DFT results

With r2SCAN-L, we obtain for Hf2TiV6Mn3 (No. 71) (remark: doubtful: it includes the strain energy of another functional's geometry) an energy relative to the composition-weighted average of TiV2Mn and HfV2Mn in their Immm forms of 4.158 meV/atom.